Calculated properties

InMnVH6 (P312) by DFT-LDA (remark: doubtful) → volume 9.5 A^3/atom
InPd5As (P4/mmm) by SCAN → density of states within about 0.2 eV of the Fermi energy 0.151 states/eV per atom
Sn4S6TeSe (Cm) by rVV10 → enthalpy of formation -0.39 eV/atom
Sr2ScNbO6 (Fm-3m) by GGA-PBEsol → bulk modulus B 164 GPa
BaLaCoO4 (I4mm) by GGA-PBEsol → lowest optical-branch frequency at the BZ center (negative for an imaginary mode) 98.41 1/cm
Al5P2As2Sb (Imm2) by PET-OMAD-S (machine-learned potential) → bulk modulus B 69 GPa
Ta2Co (I4/mcm) by PET-OMat-S (machine-learned potential) → enthalpy of formation -0.24 eV/atom
Mg3Nb2O8 (C2/m), uniaxially strained by -4.5% along [001] by HSE06 hybrid DFT (remark: without LO-TO splitting) → ω_max(Γ) 881 1/cm
ScAgSe2 (R3m), uniaxially strained by -1.5% along [0001] by PET-OMat-S+D3(BJ) (machine-learned potential) → volume 23.0 A^3/atom
SrSi2 (P63/mmc) by TPSS → density of states within about 0.2 eV of the Fermi energy 0.277 states/eV per atom
ε-Cu3Sn (Pmmn), (010) biaxial strain, ε = -1.2% by MACE-MPA-0 (machine-learned potential) → lowest optical-branch frequency at the BZ center (negative for an imaginary mode) 89.41 1/cm
Bi2Sb2SeTe5 (C2/m) by r2SCAN+D3(BJ) → enthalpy of formation -0.22 eV/atom
Pt7Cu (Fm-3m) by LDA (VWN) → density of states within about 0.2 eV of the Fermi energy 1.214 states/eV per atom
ZnAl2O4 spinel (Fd-3m), -0.75% uniaxial strain along [111] by rigid-ion Morse (force field) → strain energy Es 0.529 meV per atom, uniaxial normal stress (compression negative) -2.409 GPa
Lu2AsBi (R-3m) by optB88-vdW → enthalpy of formation -1.12 eV/atom
hexagonal HfB2, +3% strain along [11-20], no Poisson relaxation by rev-vdW-DF2 → calculated bandgap 0.00 eV; vs measured: unstrained HfB2 (P6/mmm): band gap = 0 eV (a metal, no gap)